Simulation summary

formula	functional	remark	thermodynamic energy threshold E_thr at 0 K [eV]
dissociative electron attachment to gas-phase CoO yielding O⁻ and Co	B2GP-PLYP-D3(BJ)//ωB97X-D3(BJ)	not checked against measurements; spin-contaminated	1.98